Calculated properties

Formula; System; Functional; Remark; Lowest-energy charge state throughout the 4H-SiC gap [e]
Si dangling bond (backed by three C) with added OH near the interface of SiO2 on the polar faces of 4H-SiC (model 2); distance from interface 1 0.8 Å, within 4H-SiC, (0001) Si-face in contact with SiO2; r2SCAN meta-GGA; "one site in one model; shallow levels aren't counted; a lower structure may be missing; its depth differs with its charge"; 0.00